DFT results

crystal & space group & system & theory & remark & result \\
\hline
strontium nitride fluoride & Fd-3m & La incorporated on the Sr sublattice (La_{Sr}), in the growth that favours it most & r2SCAN with HSE06 band edges & - & defect formation energy at the valence band maximum (q = +1) -1.72 eV \\
V3NbO10 & P-4m2 & (001)-oriented surface, 2 O termination above 3 O & r2SCAN+rVV10 & - & cleavage energy per unit area 26.1 meV/Å²; mean tensile surface stress (τ_11 + τ_22)/2 0.6 N/m \\
Cd3Se2S & Cc & interstitial H & DD-RSH-CAM & - & E(+1/0) - E_VBM 2.17 eV; E_CBM - E(+1/0) 0.02 eV \\
CaHf4S8 & R-3m & (0001) surface, ending in half a plane of Ca over 4 S & r²SCAN & - & work function 2.66 eV \\
CuTi2O10P2 & P2_1/c & (100)-oriented surface, half a plane of Cu termination above O & r²SCAN & - & mean tensile surface stress (τ_11 + τ_22)/2 1.1 N/m \\
Pd2As & Cmc2_1 & (100)-oriented surface, Pd2As termination above Pd2As & r²SCAN & - & E_surf 1.07 J/m^2 \\
dysprosia & P-3m1 & Ca incorporated on the Dy sublattice (Ca_{Dy}) & r2SCAN with HSE06 band edges & - & number of unpaired electrons outside 4f shells in charge state +1 0.00; number of unpaired electrons outside 4f shells in charge state 0 1; number of unpaired electrons outside 4f shells in charge state -1 0.00 \\
LiBaAs & P-6m2 & Eu on Li's site & r2SCAN+rVV10 with HSE06 band edges & further charges may be stable & number of unpaired electrons in the +1 charge state 7; number of unpaired electrons in the 0 charge state 8 \\